DFT results

compound	system	functional	remark	result
low-k organosilicate glass (SiCOH) with a 1:3 CH3:Si ratio (Si30C10O55H30 supercell)	reaction Si-O + HF → Si-F + H-O of one molecule with one Si-O bond, at one 1.64 Å bond picked for a low transition state, with the attacked Si bonded to 3 O and 1 C, and the leaving O to 2 Si at an angle of 124° to the bond	transition-state theory on r²SCAN+rVV10	not checked against measurements; the glass is a bond-switching model; no tunnelling or back reaction	base-10 logarithm of the ZPE-inclusive rate prefactor in s⁻¹ at 900 °C 12.2
single-layer NbOI2 with the NbOI2 structure	at +2% strain along the metal-oxygen chain axis with the other axis held, uniform polarization reversal at fixed lattice, at the transition state	r²SCAN+rVV10	not checked against measurements	minimum bond length d(Nb–O) for Nb in 6-fold coordination 1.80 Å; max d(Nb-O) for CN(Nb) = 6 2.17 Å; minimum bond length d(Nb–I) for Nb in 6-fold coordination 2.78 Å; max d(Nb-I) for CN(Nb) = 6 2.89 Å
aqueous cleavage of the Ga-O bond of [Ga(OH)3-OSi(OH)3]⁻ (a cluster model of a silicate of Ga) by H2O2 (keeping its O-O bond)	3 further explicit waters, etchant at 1 mol/L, a path on which the metal first binds the new group	ωB97M-V/SMD//B3LYP-D4	this method missed its lab check; includes the metal's uptake of water; the metal may hold too few waters; forms with a further bridge, which can be much lower, were left out	electronic energy ΔE of the prereaction complex referenced to the free reactants -75.9 kJ/mol; electronic energy of TS1 (Ga–O bond formation and H transfer) relative to the separated reactants -14.9 kJ/mol; ΔE_elec(separated reactants → IM1, bond unbroken, new metal-bound group other than H2O) -67.2 kJ/mol; ΔE(TS2, 2 H transfers) relative to separated reactants 8.2 kJ/mol; ΔEel of INT2 vs. separated reactants (scissile bond intact, new non-aqua ligand on the metal) -25.4 kJ/mol; ΔEel of the Ga–O bond-breaking transition state TS3 vs. separated reactants -25.7 kJ/mol
Pca2_1 Hf0.5Zr0.5O2 (010) slab in vacuum (6 cation layers)	polar axis c, Hf and Zr in alternate planes, with 1 × (O replaced by 2 Cl) on each face per 27 Å² cell	HSE06 on r²SCAN+rVV10 geometries	not checked against measurements	E_surf (mean of both faces, relative to the crystal and free HCl and H2O at 0 K) 1.0 J m⁻²; energy above the monoclinic bulk (space group P21/c), with HCl and H2O referenced to the free molecules at 0 K 348.2 meV per cation; energy of the parent bulk crystal relative to the bulk monoclinic (P21/c) phase 66.5 meV per cation; E(products) − E(reactants) per O replaced by 2 Cl when the clean slab reacts with HCl and liberates H2O -1.342 eV; magnitude of the vacuum potential step across the slab 0.00 eV; IE shift vs. bare film (from bulk Ev, avg. of both faces) 1.19 eV
gas-phase dissociative ionization e⁻ + GaMe2(CF3) → GaMe(CF3)⁺ + CH3 + 2 e⁻	-	ωB97M-V//ωB97X-D3(BJ)	not checked against measurements	minimum energy thermochemically required for the reaction at 0 K 10.27 eV
Σ31 (7-32)[11-2] symmetric tilt grain boundary in diamond-cubic Si	-	DFT (PBEsol)	not checked against measurements; may depend on the cell's size	interfacial energy of the grain boundary 0.689 J m⁻²
unmodified TiN (100) surface	ordered monolayer of the phosphonic acid C6H7O3P (R-PO(OH)2 → RPO3H* + ½ H2, R = phenyl), 3.2 molecules per nm², 2 per cell	rev-vdW-DF2	this kind of calculation missed its lab check; such changes were mostly too negative	ΔWF upon coating -0.26 eV
the reaction CH3C(CH3)CH3* → CH3C(CH2)CH3* + H* on Ru(0001)	-	harmonic transition-state theory on optB88-vdW//rev-vdW-DF2	the same calculation in rev-vdW-DF2 missed its lab check on barriers; the saddle is mainly another motion than the bond's breaking	log10(kf/s⁻¹) at 200 °C 8.9; log10(kf/s⁻¹) at 300 °C 9.6; log10(kf/s⁻¹) at 400 °C 10.1; 300 °C reverse rate constant per site at unit coverages, log10(k/s⁻¹) 3.5